First-principles data

Task: estimate the HSE06 ΔSCF on r²SCAN+rVV10 geometries result for a surface Ga atom (bonded to 4 N, and to Ga of the adsorbate; 1.1 Å below the adsorbate-free surface's top heavy atom) beside reacted GaMe3 (split into CH3Ga (on Ga and N) and 2 × CH3 (on Ga)) on clean GaN(10-10) slab (1.01 nm⁻² coverage) (remark: its lab check passed, but had no case like this; its calibration, in a metal, may not carry over; other products may be lower).
Answer: Ga 2p3/2 BE (vs. E_vac of the adsorbate-free surface, one-point calibration to experiment) 1121.67 eV

Task: estimate the PBEsol ΔSCF on r²SCAN+rVV10 geometries result for a surface Ga atom (bonded to 3 O, and to O of the adsorbate; 0.4 Å below the adsorbate-free surface's top heavy atom) beside intact adsorbed HCOOH on bare (010) β-Ga2O3 (0.73 nm⁻² coverage) (remark: its lab check passed, but had no case like this; the surface is metastable, as it has a lower form; its calibration, in a metal, may not carry over; at best metastable, as a reacted form is lower; a bond of the surface opens).
Answer: Ga 2p3/2 BE (vs. E_vac of the adsorbate-free surface, one-point calibration to experiment) 1123.17 eV